Calculated properties

Formula & Space group & Functional & ΔHf [eV atom⁻¹] \\
\hline
NdNiSi2 & Cmcm & r2SCAN & -0.85 \\
intermetallic Na8Ag3 & No. 166 & r2SCAN+rVV10 & 0.08 \\
CaFeF5 (calcium iron fluoride) & No. 14 & r2SCAN & -3.30 \\
Y3NbO (yttrium niobium oxide) & No. 221 & r2SCAN+rVV10 & -1.08 \\